Simulation summary

- In2GaAlO6 (space group P-6m2): LDA lattice constant a 3.259 Å, lattice constant c 11.86 Å, density 6.428 g/cm³, mean distance to the nearest neighbour 1.944 Å, shortest distance from O to its first shell of neighbours 1.857 Å, longest distance from O to its first shell of neighbours 2.160 Å
- ordered Hf0.5Zr0.5O2 (space group P-4m2, #115), +0.8% (001) biaxial strain: GGA-PBEsol lowest optical phonon at the zone centre (negative if imaginary) 78.54 cm⁻¹, mean electronic relative permittivity 5.375